First-principles data

When ordered NaMg0.5Cd0.5F3 (space group R3, no. 146) is calculated with evGW0@r2SCAN, the calculated energy band gap is 8.97 eV.
When ordered Ta0.5Nb0.5W0.5Mo0.5 (space group F-43m, no. 216) is calculated with r2SCAN, the calculated energy band gap is 0.00 eV.
When Li3BrI2 (space group Imm2) is calculated with HSE06, the calculated energy band gap is 5.42 eV.
When Ti4MoWSe2Te10 (space group Cm) (-3% uniaxial strain along [010], other dimensions held) is calculated with rVV10, the calculated energy band gap is 0.00 eV.
When Bi2CdSn (space group Fm-3m, no. 225) is calculated with N12-SX, the calculated energy band gap is 0.00 eV.
We ran GW (G₀W₀@HSE06) on Ga3AlN3P (space group R3m) and found that its calculated energy band gap is 1.30 eV.
When TaCo (space group P4/mmm) is calculated with r2SCAN (remark: not the ground state), the calculated energy band gap is 0.00 eV.
We ran LDA on ThBi (space group Imma) and found that its calculated energy band gap is 0.00 eV.
We ran r2SCAN+D4 on Cd3Hg3S2Te4 (space group Pm, no. 6) and found that its calculated energy band gap is 0.00 eV.
When Cl2KTl (space group R-3m, no. 166) is calculated with LDA, the calculated energy band gap is 3.30 eV.
We ran HSE06 on Re4Ta2W (space group C2/m, no. 12) and found that its calculated energy band gap is 0.00 eV.
When Al3Nb2 (space group Cmcm, no. 63) is calculated with r2SCAN, the calculated energy band gap is 0.00 eV.